Calculated properties

Task: estimate the r²SCAN result for neutral V_P (site 2 of 2) in monoclinic In8N3P2As3 in Pm, #6 (32-atom supercell) (remark: doubtful: the moment doesn't fit the electron count, so bands are partly filled on this k-mesh).
Answer: net spin moment of the cell 0.664 μB and largest spin moment on one atom 0.038 μB

Task: estimate the LDA result for Ni_Pd in L12 Pd3Sn in Pm-3m, #221 (1 of 24 replaced).
Answer: net spin moment of the cell 0.004 μB and largest spin moment on one atom 0.001 μB

Task: estimate the HSE03 result for Si_Ga in tetragonal Cu2MnGaSe4 in I-42m, #121 (1 of 4 replaced).
Answer: net spin moment of the cell 17 μB and largest spin moment on one atom 4.346 μB

Task: estimate the PBEsol+SOC result for neutral Ni_Ti in tetragonal BaTiNiP2 in I-4m2, #119 (25-atom supercell) (remark: doubtful).
Answer: net spin moment of the cell 0.419 μB, largest spin moment on one atom 0.080 μB and largest orbital moment on one atom, in size 0.014 μB

Q: What does r²SCAN give for neutral V_F (site 3 of 3) in monoclinic Zn3GeTe2F6 in C2, #5 (36-atom supercell)?
A: The net spin moment of the cell is 1 μB and the largest spin moment on one atom is 0.180 μB.

Task: estimate the r2SCAN+D3(BJ)-ATM result for neutral P_In (site 2 of 2) in monoclinic In3AlP2As2 in C2, #5 (32-atom supercell) (remark: doubtful).
Answer: net spin moment of the cell 0.207 μB and largest spin moment on one atom 0.028 μB

Q: What does r2SCAN+rVV10 give for Cr_Sc in wolframite-type ScTaO4 (1 of 4 replaced)?
A: The net spin moment of the cell is 3 μB and the largest spin moment on one atom is 2.574 μB.

Q: What does LDA give for Br substituting for S (site 7 of 12) in GeS2 in Pc (1 in 24) (remark: doubtful)?
A: The net spin moment of the cell is 0.333 μB and the largest spin moment on one atom is 0.127 μB.

Q: What does r²SCAN give for Pd_V in tetragonal LaVO4 (1 of 6 replaced)?
A: The net spin moment of the cell is 1 μB and the largest spin moment on one atom is 0.343 μB.

Q: What does PBEsol give for W substituting for Ge in rutile GeO2 in P42/mnm (1 in 16) (remark: doubtful)?
A: The net spin moment of the cell is 0.361 μB and the largest spin moment on one atom is 0.142 μB.

Task: estimate the r²SCAN result for Co_Cu in monoclinic Cu2CrGaO4 in C2/m, #12 (1 of 8 replaced).
Answer: net spin moment of the cell 2 μB and largest spin moment on one atom 2.556 μB

Q: What does PBEsol give for Ge_In (next to 3 P and 1 Sb) in trigonal In4P2AsSb in P3m1, #156 (1 of 16 replaced) (remark: doubtful: the moment doesn't fit the electron count, so bands are partly filled on this k-mesh)?
A: The net spin moment of the cell is 0.563 μB and the largest spin moment on one atom is 0.065 μB.